## Ta3Nb2 (R-3m)
OFR2 results
mean density of states in a window of roughly ±0.2 eV centred on E_F: 1.311 states/eV per atom